When the vacancy-Mg pair (V_In–Mg_In) in bixbyite indium oxide (charge -1, spin 1/2, on the In site with 6 O at a mean 2.18 Å and the In site with 6 O at a mean 2.19 Å, about C1 symmetry, nucleus: In with 6 O at 2.11 to 2.47 Å, 2.47 Å from the atom with the most spin) is calculated with r2SCAN on HSE06 geometries, the CQ(¹¹⁵In) is 274 MHz and the net unpaired spin inside the atomic Voronoi polyhedron is -0.002 electrons.
We ran DD-PBE0 on HSE06 geometries on a Se dopant on an O site in IGZO (InGaZnO4) (space group P2/m, #10) (Ga and Zn ordered in rows, charge +3, spin 1/2, on the O site with 1 Ga and 3 In at a mean 2.15 Å, about C1 symmetry, nucleus: In with 5 O at 2.08 to 2.25 Å and 1 Se at 2.89 Å, 2.89 Å from the atom with the most spin) (remark: this charge is never the stable one) and found that its CQ(¹¹⁵In) is 210 MHz and its net unpaired spin inside the atomic Voronoi polyhedron is 0.009 electrons.